Computed values

Compound & Case & Theory & Remark & Δz of Mo from the topmost clean-surface atoms (positive outward) [Å] & Deviation of the molybdenum atom from the regular lattice position [Å] & r(Mo–nearest Si) [Å] & Mo Bader charge [e] & Largest host-lattice atomic displacement u$_{max}$ [Å] \\
\hline
Mo in place of one Co atom 1.9 Å below the Co/Si-terminated CoSi2(110) surface & Mo relaxes off the site & rev-vdW-DF2 & metastable, as the impurity lies lower away from the site & -1.09 & 0.87 & 2.43 & 0.06 & 1.02 \\